Calculated properties

harmonic transition-state theory on rev-vdW-DF2 predicts that the reaction Ir(C2H4)2(Cp)* → Ir(C2H4)(Cp)* + C2H4* on Ir(111) (remark: this method missed its lab check on barriers; an adsorbate's ring lies on the surface, and has nearly left its metal; only an estimate, as no saddle converged) has a log10 of the backward rate constant in s⁻¹ (300 °C, per site at unit coverages) of -17.4. r2SCAN with half a core hole predicts that an O atom (neighbours Ga at 1.85 Å (which has 4 O), Zn at 1.89 Å (4 O), Zn at 1.92 Å (4 O)) in amorphous indium gallium zinc oxide with an atomic ratio of In:Ga:Zn = 1:1:4 (melt-quench model no. 5, without defects, 1 eV smearing, energy calibration from the experimental ZnO peak position) (remark: not checked against measurements; a learned potential made the glass) has a peak cross-section of the O K-edge absorption (1st of 3 peaks) of 1.34 Mb, a peak cross-section of the O K-edge absorption (2nd of 3 peaks) of 0.53 Mb and a peak cross-section of the O K-edge absorption (3rd of 3 peaks) of 0.52 Mb. r2SCAN ΔSCF on r2SCAN+rVV10 geometries gives a C atom (bonded to 3 H and C; C-C 1.49 Å) of intact adsorbed acetylacetone (enol) on TiO2(001) (anatase, hydroxylated, terminal OH at 4.7 nm⁻²) (θ = 0.78 nm⁻²) (remark: the real surface's full reconstruction is left out) a core-level C 1s binding energy (from the vacuum level of the adsorbate-free surface, calibrated to one measured line) of 290.45 eV. DD-r2SCAN predicts that yttrium at the silicon position (Y_Si) in 4H-SiC (Si(k) site, total magnetization 1 μ_B (q = 0) and 0 μ_B (q = -1)) (remark: such barriers missed their lab check, and real ones can be far lower) has a Marcus capture barrier (electron capture at charge 0) of 2.28 eV and a Marcus capture barrier (hole capture at charge -1) of 0.13 eV. transition-state theory on RPBE//r2SCAN+rVV10 predicts that the etch step CF4(g) → CF3 (on 2 Zr) + F (on 1 Zr) (CF4 breaking its C-F bond) on bare ZrN(100) (1.36 nm² cell) (remark: not checked against measurements; its electronic state is in doubt) has a log10 of the rate of crossing the barrier in s⁻¹ (from the gas at 1 Torr, per free site, 25 °C) of -11.1, a log10 of the rate of crossing the barrier in s⁻¹ (from the gas at 1 Torr, per free site, 250 °C) of -4.9 and a log10 of the rate of crossing the barrier in s⁻¹ (from the gas at 1 Torr, per free site, 600 °C) of -1.3. r²SCAN gives interstitial-type H defect near the boundary of non-crystalline Al2O3 on non-crystalline SiO2 (3.0 Å inside a-Al2O3 from interface 1, coordinated by 1 O (q = +1) or 2 Al (q = -1), E_F = E_V of a-Al2O3, H2 molecule reference) (remark: one site in one model; its depth differs with its charge; not checked against measurements) a formation energy (charge +1) of -2.15 eV. TASK predicts that N_O with added F near the a-HfO2/a-In2O3 interface (0.6 Å from interface 1 on the amorphous In2O3 side) (remark: one site in one model; shallow levels aren't counted; the defect moves or rebonds away from this site; a more oxidized form may be more stable; its depth differs with its charge) has a stable charge with the Fermi level at the VBM of amorphous In2O3 of 4 e and a stable charge with the Fermi level at the CBM of amorphous In2O3 of -2 e. HSE06 gives a Ga dangling bond (backed by three N) with added S near the interface of SiO2 on the polar faces of GaN (0.7 Å into the GaN from interface 1, the Ga face, (0001), of GaN against SiO2) (remark: one site in one model; the passivant also bonds to other atoms) a net spin moment (charge state +2) of 1 μB, a length of the S atom's shortest bond, to O (charge state +2) of 1.643 Å, an intrinsic atomic orbital (IAO) charge of the S atom (charge state +2) of 0.62 e and a largest Hirshfeld spin of one atom, on S (charge state +2) of 0.67 μB. r2SCAN+rVV10 + transition-state theory with a kT/h prefactor predicts that an unsaturated bond on three-coordinate Si (nearest neighbors Ge, O and Si) near the boundary between SiO2 and the (001) face of Si0.5Ge0.5 strained to the lattice parameter of Si (0.7 Å into the Si0.5Ge0.5 from interface 2, total charge 0, reaction: Si-H + HF → Si-F + H2) (remark: one path at one site in one model; not checked against measurements) has a log10 of the zero-point-corrected forward rate per second (at 125 °C) of -0.7 and a log10 of the zero-point-corrected forward rate per second (at 400 °C) of 5.1. r2SCAN+rVV10 predicts that OH adsorbed on Si(111), with one OH on each top Si atom (molecular adsorbate, areal density 0.87 nm⁻²) (remark: not checked against measurements; an idealized termination; a bond of the surface opens) has an adsorption energy (negative if bound) of -2.72 eV. ωB97M-V/C-PCM//B3LYP-D4 predicts that the NH3-assisted Si-Ge hydrolysis step in aqueous etching of SiGe (modeled by the SiH2(OH)-GeH3 cluster) (3 additional explicit water molecules, 1 M etchant, associative mechanism) (remark: this method missed its lab check) has a Gibbs energy of the reactant complex relative to the separated reactants (25 °C) of 20.7 kJ/mol, a Gibbs energy of the first transition state relative to the separated reactants (Si-O forms and H transfer, 25 °C) of 52.5 kJ/mol, a Gibbs energy of the first intermediate relative to the separated reactants (adduct, 25 °C) of 41.0 kJ/mol, a Gibbs energy of the second transition state relative to the separated reactants (Si-Ge breaks, 25 °C) of 43.0 kJ/mol, a Gibbs energy of the second intermediate relative to the separated reactants (with the bond broken and a new group on the center, 25 °C) of 6.6 kJ/mol and a Gibbs energy of the third transition state relative to the separated reactants (H transfer, 25 °C) of 20.7 kJ/mol. harmonic transition-state theory on optB88-vdW//rev-vdW-DF2 gives CH3CC(a) → CH2CC(a) + H(a) on the Al-terminated (10-11) face of Ni2Al3 (remark: the same calculation in rev-vdW-DF2 missed its lab check on barriers) a log10 of the forward rate constant in s⁻¹ (200 °C) of 2.3, a log10 of the forward rate constant in s⁻¹ (300 °C) of 4.1, a log10 of the forward rate constant in s⁻¹ (400 °C) of 5.4 and a log10 of the backward rate constant in s⁻¹ (300 °C, per site at unit coverages) of 2.4.